{"formula": "Si(100)(2×1)-H, one H atop each dimer atom", "case": "etch step F(g) → F (on its neighbour Si), with the surface's Si-Si parted (the first reaction of F• near the Si-Si back bond of (*Si)2(*SiH)SiF), 1.18 nm² slab cell", "xc": "r²SCAN+rVV10", "remark": "its electronic state is in doubt", "d(Si–F) of the new bond in the product [angstrom]": 1.66}
{"formula": "α-cristobalite SiO₂(101) surface with 4.9 NH₂ groups per nm²", "case": "etch step (*O)3Si(NH2) + HF(g) → (*O)3SiF + NH3(g) (HF replacing NH2, with a neighbouring group of the surface as the proton's relay), A_cell = 1.63 nm²", "xc": "r²SCAN+rVV10", "remark": "the surface is metastable, as it has a lower form", "newly formed Si–F bond distance in the product state [angstrom]": 1.59, "newly formed N–H bond distance in the product state [angstrom]": 1.01}